[HSEsol] Fe2PtNi (I-4m2), (100) surface, 7.3 Å film: E_vac − EF = 4.42 eV
[SevenNet-l3i5 (machine-learned potential)] Cu2PdGeSe4 (I-42m, tetragonal), substitutional arsenic on the selenium site (As_Se), 1 out of 16: energy of substitution = 0.63 eV
[DFT (r2SCAN)] CoPt2Ni2Si4 (P3m1, trigonal): unit-cell parameter a = 3.887 Å, c-axis length = 9.472 Å, theoretical density = 9.092 g/cm^3, mean NN distance = 2.285 Å, closest atom–atom distance = 2.174 Å
[DFT (r2SCAN)] Zr3S (P1), neutral Zr vacancy (13-fold site), 32-atom cell: average outward breathing displacement of the defect's nearest neighbours = -0.022 Å, maximum atomic displacement in the host lattice = 0.266 Å
[HSE12s] Mg3BN3 (110) surface (P4/mmm, tetragonal), 6.5 Å thick layer: VBM depth below vacuum = 4.46 eV
[MS0] Ca2PdAu (P21/m): average DOS within approximately ±0.2 eV of the Fermi level = 0.340 states/eV per atom
[r2SCAN+SOC] Y4ScAs5 (I4/m), (001) surface, 8.5 Å film (remark: doubtful: it includes the strain energy of another functional's geometry): surface energy per unit area = 0.73 J m-2
[DFT (r2SCAN)] TaMoSe3Te (Pmm2, orthorhombic), neutral antisite molybdenum on the tantalum sublattice (Mo_Ta) (next to 6 Se), pure-element reservoirs, 24-atom supercell (remark: doubtful: it includes the strain energy of another functional's geometry): E_form = 0.58 eV
[vdW-DF2] WRhPt (110) surface (I4mm, tetragonal), 7.8 Å thick layer (remark: doubtful: it includes the strain energy of another functional's geometry): surface energy per unit area = 1.92 J m-2
[hybrid DFT (HSE06)] KAlS2 (C2, monoclinic), neutral vacant potassium site (Va_K), calculated in a cell of 32 atoms: calculated largest energy gap near the Fermi level = 4.375 eV, calculated energy gap between occupied and unoccupied states = 0.000 eV
[DFT (r2SCAN)] YNi4Ga2Al (R-3m, rhombohedral): average DOS within approximately ±0.2 eV of the Fermi level = 0.426 states/eV per atom
[optPBE-vdW] CoGeTe (Pbca), neutral Ge vacancy, 24-atom cell, from the pure elements (remark: doubtful: it includes the strain energy of another functional's geometry): E_form = 2.21 eV